{"formula": "Ni3Cu intermetallic", "sg": "#25", "xc": "r²SCAN", "volume per atom [Å³/atom]": 10.7}
{"formula": "Hf4NbRu5 intermetallic", "sg": "#123", "xc": "r²SCAN", "volume per atom [Å³/atom]": 16.6}
{"formula": "BaAg2Ga3 intermetallic", "sg": "#63", "xc": "r²SCAN", "volume per atom [Å³/atom]": 21.9}
{"formula": "Lu3Cu4Ge4 (lutetium copper germanide)", "sg": "#71", "xc": "r²SCAN", "volume per atom [Å³/atom]": 16.6}
{"formula": "Ba3Pd4Sn4 intermetallic", "sg": "#71", "xc": "r²SCAN", "volume per atom [Å³/atom]": 27.6}
{"formula": "PbSnCl4 (lead tin chloride)", "sg": "#14", "xc": "r²SCAN+rVV10", "volume per atom [Å³/atom]": 28.7}
{"formula": "La2Y2Si2O", "sg": "#139", "xc": "r²SCAN", "volume per atom [Å³/atom]": 24.3}
{"formula": "NiMnSe4 (nickel manganese selenide)", "sg": "#10", "xc": "r²SCAN+rVV10", "volume per atom [Å³/atom]": 19.5}